DFT results

According to r2SCAN meta-GGA, Zr on Hf's site next to interstitial H in monoclinic HfO2 [P21/c] (charge -1, C1 symmetry, local vibrational mode: the highest of 3) has a fraction of the mode's kinetic energy localized on the defect's H atom of 0.98. According to r2SCAN meta-GGA, B on Si's site next to Mg on Si's site in α-quartz SiO2 [P3221] (charge -1, C1 symmetry, local vibrational mode: the 2nd highest of 4) has a fraction of the mode's kinetic energy localized on the defect's B atom of 0.55, a mode kinetic energy fraction on O at 1.37 Å from the defect's B of 0.17, a kinetic energy distribution (KED) fraction for the more strongly contributing of 2 O atoms located 1.36 Å from the defect B of 0.14, a mode kinetic energy fraction on O at 1.36 Å from the defect B atom (lower value of 2 such neighbors) of 0.04 and a vibration angle of the defect's B atom with respect to the c-axis of 65 deg. According to r2SCAN meta-GGA, the fluorine-boron pair (F<sub>C</sub>–B<sub>C</sub>) in 4H-silicon carbide (4H polytype, charge +2, Cs symmetry, local vibrational mode: the 2nd highest of 2, in a phonon gap) has a kinetic energy fraction of the mode localized on a Si neighbor at 1.84 Å from the defect B of 0.02 and a vibration angle of the defect's B atom with respect to the c-axis of 61 deg. According to r2SCAN meta-GGA, the oxygen-nitrogen pair (O<sub>i</sub>–N<sub>i</sub>) in silicon (charge +1, Cs symmetry, local vibrational mode: the 5th highest of 6, mostly of atoms other than the defect's N and O) has a kinetic energy fraction of the mode localized on a Si neighbor at 1.74 Å from the defect N of 0.26, a kinetic energy fraction of the mode localized on a Si neighbor at 1.72 Å from the defect N of 0.17, a squared amplitude of the normalised mass-weighted eigenvector on a nearby Si atom (highest value among 4 such atoms) of 0.13, a mode kinetic energy fraction on the 2nd-largest contributor of 4 nearby Si atoms of 0.13, a fractional contribution of a nearby silicon atom to the kinetic energy of the mode (3rd highest of 4 such contributions) of 0.09 and a mode kinetic energy fraction on the 4th-largest contributor of 4 nearby Si atoms of 0.08. According to r2SCAN meta-GGA, interstitial F in wurtzite GaN [P63mc] (charge +1, C1 symmetry, local vibrational mode: the highest of 2, mainly a stretch of N-F) (remark: may lie within the host's longitudinal optical band) has a fraction of the mode's kinetic energy localized on the defect's F atom of 0.47, a mode kinetic energy fraction on N at 1.52 Å from the defect's F of 0.32, a kinetic energy distribution (KED) fraction for one nitrogen atom in the vicinity of the defect of 0.09 and a vibration angle of the defect's F atom with respect to the c-axis of 10 deg. According to r2SCAN meta-GGA, magnesium replacing silicon (Mg<sub>Si</sub>) in β-silicon nitride (charge -2, Cs symmetry, local vibrational mode: the 2nd highest of 3, mostly of atoms other than the defect's Mg) has a kinetic energy distribution (KED) fraction for the more strongly contributing of 2 N atoms located 1.94 Å from the defect Mg of 0.38, a mode kinetic energy fraction on N at 1.94 Å from the defect Mg atom (lower value of 2 such neighbors) of 0.31 and a mode kinetic energy fraction on N at 1.95 Å from the defect's Mg of 0.04. According to r2SCAN meta-GGA, the hydrogen-carbon pair (H<sub>i</sub>–C<sub>Al</sub>) in corundum (aluminum oxide) (charge +2, C1 symmetry, local vibrational mode: the 6th highest of 6, mostly of atoms other than the defect's H and C) (remark: may depend on the cell's size and k-points) has a fraction of the mode's kinetic energy on an O atom 1.29 Å from the defect's C (largest fraction among 3 such atoms) of 0.33, a mode kinetic energy fraction on O at 1.29 Å from the defect C atom (2nd highest value among 3 such neighbors) of 0.33 and a fractional contribution to the mode's kinetic energy from the 3rd largest contributor of 3 oxygen atoms 1.29 Å from the defect's carbon of 0.33.